Simulation summary

crystal  symmetry  system  functional  remark  result
GaIn₃N₂Sb₂  Cm, No. 8  -  HSE  -  density of states N(E) averaged over approximately EF ± 0.4 eV 0.110 states/eV per atom
Fe₃RuSc₄  Im3̄m, No. 229  -  PBEsol+SOC  -  density of states N(E) averaged over approximately EF ± 0.4 eV 1.302 states/eV per atom; largest atomic spin magnetic moment 1.102 Bohr magnetons; largest orbital moment magnitude on any atom 0.068 Bohr magnetons; energy of mixing ΔE_mix (reference states: ScFe and ScRu, both in space group Pm3̄m) 2.331 meV/atom
RuTa  Pmmn, No. 59  same cell size and shape as MoRu  HSEsol  -  density of states N(E) averaged over approximately EF ± 0.4 eV 0.846 states/eV per atom
AuPd₂Zn  Cmmm, No. 65  -  LDA  -  density of states N(E) averaged over approximately EF ± 0.4 eV 0.299 states/eV per atom
AsBiHgSn  I2₁2₁2₁, No. 24  -  r²SCAN  -  density of states N(E) averaged over approximately EF ± 0.4 eV 0.179 states/eV per atom; energy of mixing ΔE_mix (reference states: HgSnAs₂ and HgSnBi₂, both in space group I4̄2d) 32.45 meV/atom
CdCu₂O₃  Pmmn, No. 59  -  r²SCAN  doubtful: a missing or small moment may come from starting with too little spin, or none  density of states N(E) averaged over approximately EF ± 0.4 eV 0.285 states/eV per atom
CrCuNiS₄  I222, No. 23  -  TASK  -  density of states N(E) averaged over approximately EF ± 0.4 eV 0.559 states/eV per atom
AgAlCuGaO₄  I4̄, No. 82  -  GGA-PBEsol  -  density of states N(E) averaged over approximately EF ± 0.4 eV 0.551 states/eV per atom; frequency of the highest optical mode at Γ in the computed cell 732.7 1/cm